Computed values

compound  case  functional  remark  electron barrier from the Fermi level to the oxide's CBM [eV]
TiN(001)/amorphous ZrO₂/TiN(001) structure with its oxygen content raised by 5.2 atoms per nm²  interface 2  HSE06 hybrid DFT  one small model of the interface; this method failed its lab check  1.95
stack of monoclinic HfO2(001) between Ti3AlC(001) electrodes  interface 2  r2SCAN meta-GGA  one small model of the interface; the same calculation in HSE06 failed its lab check  0.58
a stack of amorphous HfO2 between TiN(001) electrodes  interface 1  HSE06 hybrid DFT  one small model of the interface; this method failed its lab check  1.32